Simulation summary

compound  symmetry  case  method  remark  hydrogen adsorption energy calculated with the HSE06 hybrid functional [eV]
monoclinic Mg4ZnO5  No. 12  (101)-oriented surface  the study of adsorption in HSE06 (starting from r2SCAN's structures)  at this coverage  1.522
monoclinic Cs2AsTe3  No. 14  (11-1)-oriented surface  the study of adsorption in HSE06 (starting from r2SCAN+rVV10's structures)  -  0.68